DFT results

Ca₂CuNi₃ [R3̄m]; r2SCAN meta-GGA; permittivity at 633 nm (ε1) -8.2; permittivity at 633 nm (ε2) 16
AsBiGaO₆ [P3̄1c]; r2SCAN meta-GGA; permittivity at 633 nm (ε1) 3.5; permittivity at 633 nm (ε2) 3.0
Au₂Ba₆Zn [Fmmm]; r2SCAN+rVV10; permittivity at 633 nm (ε1) -5.2; permittivity at 633 nm (ε2) 8.1
SSc₅Sn₃ [P6₃/mcm]; r2SCAN meta-GGA; permittivity at 633 nm (ε1) 4.9; permittivity at 633 nm (ε2) 20
dhcp Pd; r2SCAN meta-GGA; permittivity at 633 nm (ε1) -15; permittivity at 633 nm (ε2) 21
Y2Pt9Zn [P4/mmm]; r2SCAN meta-GGA; permittivity at 633 nm (ε1) 13; permittivity at 633 nm (ε2) 24
YRu2Zn2C [P4/mmm]; r2SCAN meta-GGA; permittivity at 633 nm (ε1) 2.7; permittivity at 633 nm (ε2) 18
Sc₆SeSi₂Te₃ [C2/m]; r2SCAN meta-GGA; permittivity at 633 nm (ε1) 4.3; permittivity at 633 nm (ε2) 12